crystal  symmetry  system  method  remark  result
(010)-oriented orthorhombic PdNiGeSi surface  Pmn21  film thickness 17.2 Å  PBE  -  density of states within about 0.2 eV of the Fermi level 0.417 states/eV per atom
NiFe  -  (110) film, about 9 Å thick ({100} on the underlying cubic axes), with Ru for the outermost Fe  PBE  -  density of states within about 0.2 eV of the Fermi level 1.068 states/eV per atom; spin polarisation near the Fermi level -23.30 %; largest spin moment on one atom 2.722 μB
(10-10)-oriented hexagonal Ta2NbN3 surface  P-62c  film thickness 13.6 Å  PBEsol  -  density of states within about 0.2 eV of the Fermi level 0.387 states/eV per atom
monoclinic W4Re  C2/m  -  PBE  -  density of states within about 0.2 eV of the Fermi level 0.710 states/eV per atom
nickel arsenide  -  thin film exposing the (10-10) face, ~9 Å thick, outermost As replaced by Bi  WC  -  density of states within about 0.2 eV of the Fermi level 0.732 states/eV per atom
trigonal TiCrSb2  P-3m1  -  PBE  doubtful  density of states within about 0.2 eV of the Fermi level 0.475 states/eV per atom; mean Fermi velocity 2.440 10⁵ m/s; spin polarisation near the Fermi level -12.38 %; largest spin moment on one atom 2.928 μB
hcp Ru  P63/mmc  (0001) surface, 6.4 Å film  r2SCAN  -  density of states within about 0.2 eV of the Fermi level 0.900 states/eV per atom
orthorhombic RuCS  Pmn21  -  PBE  -  density of states within about 0.2 eV of the Fermi level 0.214 states/eV per atom
Ag3Au  -  (111) film, about 7 Å thick, with Mg for the outermost Ag  PBE+D3(BJ)  -  density of states within about 0.2 eV of the Fermi level 0.365 states/eV per atom
LiRhAl2  Fm-3m  (110) surface, 10.6 Å film  PBEsol  -  density of states within about 0.2 eV of the Fermi level 0.419 states/eV per atom
(110)-oriented fluorite-type cobalt disilicide surface  Fm-3m  film thickness 11.4 Å  PBEsol  -  density of states within about 0.2 eV of the Fermi level 0.477 states/eV per atom
iron monoaluminide  -  thin film exposing the (110) face, thickness: approx. 8 Å  LDA  -  density of states within about 0.2 eV of the Fermi level 1.085 states/eV per atom; spin polarisation near the Fermi level -60.05 %; largest spin moment on one atom 1.953 μB